Computed values

- Ti-doped polar orthorhombic ZrO2 (Pca2₁) with Ti on 6.25% of cation sites, (001) film at 0% biaxial strain, one quasi-random Zr30Ti2O64 cell, uniform polarization reversal with oxygen crossing the cation planes, through Pbcm: DFT (PBEsol) (remark: the same calculation in r2SCAN+rVV10 missed its lab check; real films switch at far lower fields) intrinsic coercive field from the path's steepest slope (forward) 13.7 MV/cm, intrinsic coercive field from the path's steepest slope (backward) 13.7 MV/cm